Task: estimate the a dielectric-dependent hybrid + spin-orbit coupling result for the SrZrxTi1−xO3 (x = 0.5)–KNbO3 heterointerface grown on SrHf0.5Sn0.5O3(001) (remark: this method failed a lab check: barrier for electrons).
Answer: electron barrier from the first layer into the second -1.25 eV

Q: What does HSE06 + spin-orbit coupling give for the InxAl1−xN (x = 0.125)–AlxGa1−xN (x = 0.3125) heterointerface grown on AlN(0001)?
A: The electron barrier from the first layer into the second is -0.215 eV, the computed first layer's gap is 4.46 eV and the computed second layer's gap is 3.97 eV.

Q: What does HSE06 + spin-orbit coupling give for the Ge–In0.3125Al0.6875As0.375P0.625 heterointerface grown on GaAs(110) (remark: this method failed a lab check: barrier for electrons)?
A: The electron barrier from the first layer into the second is 0.0565 eV.

Task: estimate the a dielectric-dependent hybrid + spin-orbit coupling result for the La0.5Y0.5Al0.5In0.5O3–BaxSr1−xTiO3 (x = 0.5) heterointerface grown on NdGaO3(001) (remark: this method failed a lab check: barrier for electrons).
Answer: electron barrier from the first layer into the second -2.63 eV